Simulation summary

## TaMoS4 (space group P-6m2), As substituting for S (next to 3 Ta), under -1.2% of biaxial strain in the (0001) plane, 6.25% As
PBE+D3(BJ) results
mean density of states in a window of roughly ±0.4 eV centred on E_F: 0.366 states/eV per atom

## Ni4GeSi3 (space group R3), Pb substituting for Ge, 1 in 4
PBEsol results
mean density of states in a window of roughly ±0.4 eV centred on E_F: 0.410 states/eV per atom